Calculated properties

r²SCAN run on ScZrZn17 (R3m) finished: interband ε2 (3 eV) = 29, interband ε2 (5 eV) = 5.8